formula & space group & theory & remark & result \\
\hline
tetragonal Au$_{2}$AgPSe$_{4}$ & No. 121 & SCAN0 & - & volume 24.0 Å³ per atom \\
monoclinic Ta$_{3}$ZrC$_{2}$ & No. 12 & PET-MAD-S 1.6 (machine-learned potential) & without LO-TO splitting & ω$_{max}$(Γ) 656 cm^-1 \\
rhombohedral CsClF$_{2}$ & No. 166 & GGA-PBEsol & - & elastic stiffness constant C$_{11}$ 20.68 GPa; elastic stiffness constant C$_{12}$ 13.20 GPa; elastic stiffness constant C$_{13}$ 10.49 GPa; elastic stiffness constant C$_{33}$ 12.52 GPa; elastic stiffness constant C$_{44}$ -1.40 GPa \\
orthorhombic InWO$_{4}$ & No. 65 & TPSS & - & density of electronic states g(E) within roughly 0.2 eV on either side of the Fermi level 0.207 states/eV per atom \\